Calculated properties

According to HSE12s, Heusler NbNi<sub>2</sub>Ga has a volume of 12.9 Å³/atom.
According to r²SCAN+rVV10, CoNbO<sub>3</sub> [R-3, no. 148] (remark: not the ground state) has a volume of 10.9 Å³/atom.
At the SevenNet-0 (machine-learned potential) level, MgCu4P2 [P42/mnm] shows a volume of 13.5 Å³/atom.
According to HSEsol, Hf<sub>2</sub>TaMo<sub>3</sub> [P4mm, no. 99] has a volume of 17.4 Å³/atom.